Within GGA-PBEsol, orthorhombic Hf2TaIrO8 in Cmm2 (remark: without LO-TO splitting) is found to have an ω_max(Γ) of 798 cm⁻¹.